| compound | symmetry | case | functional | result |
|---|---|---|---|---|
| ilmenite-type potassium metaantimonate | - | evaluated at temperature T = 300 K | DFT-r2SCAN | cubic anharmonic force as a percentage of the harmonic force at classical thermal displacements 14; percent 4-phonon contribution to τ⁻¹ of heat-carrying phonons 5; wave-like tunneling share of κ$_L$ in percent 3 |
| orthorhombic BiCu$_3$S$_4$ | Pmn2$_1$ | evaluated at temperature T = 300 K | DFT-r2SCAN | cubic anharmonic force as a percentage of the harmonic force at classical thermal displacements 26; percent 4-phonon contribution to τ⁻¹ of heat-carrying phonons 14; wave-like tunneling share of κ$_L$ in percent 16 |
| cubic ordered Ga$_{0.25}$Al$_{0.75}$P | P-43m | evaluated at temperature T = 300 K | DFT-r2SCAN | cubic anharmonic force as a percentage of the harmonic force at classical thermal displacements 15; percent 4-phonon contribution to τ⁻¹ of heat-carrying phonons 6; wave-like tunneling share of κ$_L$ in percent 1 |
| triclinic Y$_3$AgO$_6$ | P-1 | evaluated at temperature T = 300 K | DFT-r2SCAN | cubic anharmonic force as a percentage of the harmonic force at classical thermal displacements 15; percent 4-phonon contribution to τ⁻¹ of heat-carrying phonons 4; wave-like tunneling share of κ$_L$ in percent 4 |
| SnSe2 | R-3m | at 300 K | r2SCAN+rVV10 | cubic anharmonic force as a percentage of the harmonic force at classical thermal displacements 17; percent 4-phonon contribution to τ⁻¹ of heat-carrying phonons 5; wave-like tunneling share of κ$_L$ in percent 1 |
| Mg2Si2As3P | C2 | at 600 K | DFT-r2SCAN | cubic anharmonic force as a percentage of the harmonic force at classical thermal displacements 24; percent 4-phonon contribution to τ⁻¹ of heat-carrying phonons 14; wave-like tunneling share of κ$_L$ in percent 1 |
| monoclinic YScO$_2$Se | P2$_1$/m | evaluated at temperature T = 300 K | DFT-r2SCAN | cubic anharmonic force as a percentage of the harmonic force at classical thermal displacements 15; percent 4-phonon contribution to τ⁻¹ of heat-carrying phonons 5; wave-like tunneling share of κ$_L$ in percent 3 |
| tetragonal Ba$_2$YFe$_3$O$_8$ | P4/mmm | evaluated at temperature T = 600 K | r2SCAN+U | cubic anharmonic force as a percentage of the harmonic force at classical thermal displacements 22; percent 4-phonon contribution to τ⁻¹ of heat-carrying phonons 13; wave-like tunneling share of κ$_L$ in percent 26 |
| orthorhombic magnesium dititanate | Cmcm | evaluated at temperature T = 300 K | DFT-r2SCAN | cubic anharmonic force as a percentage of the harmonic force at classical thermal displacements 15; percent 4-phonon contribution to τ⁻¹ of heat-carrying phonons 25; wave-like tunneling share of κ$_L$ in percent 13 |
| 1T-hafnium diselenide | - | evaluated at temperature T = 300 K | r2SCAN+rVV10 | cubic anharmonic force as a percentage of the harmonic force at classical thermal displacements 17; percent 4-phonon contribution to τ⁻¹ of heat-carrying phonons 6; wave-like tunneling share of κ$_L$ in percent 1 |
| Mg3Ta6O11 | P-3m1 | at 300 K | DFT-r2SCAN | cubic anharmonic force as a percentage of the harmonic force at classical thermal displacements 12; percent 4-phonon contribution to τ⁻¹ of heat-carrying phonons 2; wave-like tunneling share of κ$_L$ in percent 1 |
| orthorhombic Ba$_2$Nb$_2$O$_7$ | Cmc2$_1$ | evaluated at temperature T = 300 K | DFT-r2SCAN | cubic anharmonic force as a percentage of the harmonic force at classical thermal displacements 15; percent 4-phonon contribution to τ⁻¹ of heat-carrying phonons 9; wave-like tunneling share of κ$_L$ in percent 23 |
| monoclinic ordered TiGe$_{0.75}$Si$_{0.25}$ | P2$_1$/m | evaluated at temperature T = 600 K | DFT-r2SCAN | cubic anharmonic force as a percentage of the harmonic force at classical thermal displacements 19; percent 4-phonon contribution to τ⁻¹ of heat-carrying phonons 6; wave-like tunneling share of κ$_L$ in percent 7 |
| orthorhombic BiSbTe | Pnma | evaluated at temperature T = 300 K | r2SCAN+rVV10 | cubic anharmonic force as a percentage of the harmonic force at classical thermal displacements 21; percent 4-phonon contribution to τ⁻¹ of heat-carrying phonons 15; wave-like tunneling share of κ$_L$ in percent 5 |
| NiSb2F12 | P-1 | at 300 K | r2SCAN+U+rVV10 | cubic anharmonic force as a percentage of the harmonic force at classical thermal displacements 17; percent 4-phonon contribution to τ⁻¹ of heat-carrying phonons 16; wave-like tunneling share of κ$_L$ in percent 13 |
| monoclinic ordered CaHf$_{0.5}$Zr$_{0.5}$N$_2$ | P2/m | evaluated at temperature T = 600 K | DFT-r2SCAN | cubic anharmonic force as a percentage of the harmonic force at classical thermal displacements 16; percent 4-phonon contribution to τ⁻¹ of heat-carrying phonons 14; wave-like tunneling share of κ$_L$ in percent 11 |
| NdCrO3 | Pnma | at 300 K | r2SCAN+U | cubic anharmonic force as a percentage of the harmonic force at classical thermal displacements 14; percent 4-phonon contribution to τ⁻¹ of heat-carrying phonons 5; wave-like tunneling share of κ$_L$ in percent 4 |
| monoclinic BaCr$_4$S$_7$ | P2$_1$/c | evaluated at temperature T = 300 K | DFT-r2SCAN | cubic anharmonic force as a percentage of the harmonic force at classical thermal displacements 17; percent 4-phonon contribution to τ⁻¹ of heat-carrying phonons 14; wave-like tunneling share of κ$_L$ in percent 21 |
| rhombohedral Sc$_2$SiS | R-3m | evaluated at temperature T = 300 K | DFT-r2SCAN | cubic anharmonic force as a percentage of the harmonic force at classical thermal displacements 16; percent 4-phonon contribution to τ⁻¹ of heat-carrying phonons 9; wave-like tunneling share of κ$_L$ in percent 1 |
| orthorhombic Tb$_3$NS$_3$ | Pnma | evaluated at temperature T = 600 K | DFT-r2SCAN | cubic anharmonic force as a percentage of the harmonic force at classical thermal displacements 23; percent 4-phonon contribution to τ⁻¹ of heat-carrying phonons 12; wave-like tunneling share of κ$_L$ in percent 16 |
| hexagonal tungsten ditelluride | P-6m2 | evaluated at temperature T = 300 K | r2SCAN+rVV10 | cubic anharmonic force as a percentage of the harmonic force at classical thermal displacements 14; percent 4-phonon contribution to τ⁻¹ of heat-carrying phonons 4; wave-like tunneling share of κ$_L$ in percent 0.00 |
| rhombohedral Mn$_2$CrTaO$_6$ | R3 | evaluated at temperature T = 600 K | r2SCAN+U | cubic anharmonic force as a percentage of the harmonic force at classical thermal displacements 21; percent 4-phonon contribution to τ⁻¹ of heat-carrying phonons 18; wave-like tunneling share of κ$_L$ in percent 21 |
| hexagonal yttrium fluoride | P6$_3$/m | evaluated at temperature T = 300 K | DFT-r2SCAN | cubic anharmonic force as a percentage of the harmonic force at classical thermal displacements 16; percent 4-phonon contribution to τ⁻¹ of heat-carrying phonons 4; wave-like tunneling share of κ$_L$ in percent 4 |
| cubic Ba$_2$ErSbO$_6$ | Fm-3m | evaluated at temperature T = 600 K | DFT-r2SCAN | cubic anharmonic force as a percentage of the harmonic force at classical thermal displacements 20; percent 4-phonon contribution to τ⁻¹ of heat-carrying phonons 27; wave-like tunneling share of κ$_L$ in percent 16 |
| trigonal SrCrAsO$_6$ | P312 | evaluated at temperature T = 300 K | r2SCAN+U | cubic anharmonic force as a percentage of the harmonic force at classical thermal displacements 14; percent 4-phonon contribution to τ⁻¹ of heat-carrying phonons 4; wave-like tunneling share of κ$_L$ in percent 8 |
| La4O4Se2S | Amm2 | at 300 K | DFT-r2SCAN | cubic anharmonic force as a percentage of the harmonic force at classical thermal displacements 15; percent 4-phonon contribution to τ⁻¹ of heat-carrying phonons 6; wave-like tunneling share of κ$_L$ in percent 6 |
| SmPS4 | I41/acd | at 300 K | DFT-r2SCAN | cubic anharmonic force as a percentage of the harmonic force at classical thermal displacements 16; percent 4-phonon contribution to τ⁻¹ of heat-carrying phonons 5; wave-like tunneling share of κ$_L$ in percent 13 |
| orthorhombic ZnSiN2 | Pna21 | at 600 K | DFT-r2SCAN | cubic anharmonic force as a percentage of the harmonic force at classical thermal displacements 17; percent 4-phonon contribution to τ⁻¹ of heat-carrying phonons 7; wave-like tunneling share of κ$_L$ in percent 2 |
| ilmenite-type CuVO3 | R-3 | at 300 K | DFT-r2SCAN | cubic anharmonic force as a percentage of the harmonic force at classical thermal displacements 16; percent 4-phonon contribution to τ⁻¹ of heat-carrying phonons 18; wave-like tunneling share of κ$_L$ in percent 13 |
| tetragonal MgInCrO$_4$ | P4$_1$22 | evaluated at temperature T = 600 K | r2SCAN+U | cubic anharmonic force as a percentage of the harmonic force at classical thermal displacements 22; percent 4-phonon contribution to τ⁻¹ of heat-carrying phonons 5; wave-like tunneling share of κ$_L$ in percent 6 |
| monoclinic ordered CaSe$_{0.75}$S$_{0.25}$ | P2/c | evaluated at temperature T = 600 K | r2SCAN+rVV10 | cubic anharmonic force as a percentage of the harmonic force at classical thermal displacements 25; percent 4-phonon contribution to τ⁻¹ of heat-carrying phonons 12 |
| orthorhombic SrB$_4$S$_7$ | Pmn2$_1$ | evaluated at temperature T = 300 K | DFT-r2SCAN | cubic anharmonic force as a percentage of the harmonic force at classical thermal displacements 13; percent 4-phonon contribution to τ⁻¹ of heat-carrying phonons 7; wave-like tunneling share of κ$_L$ in percent 6 |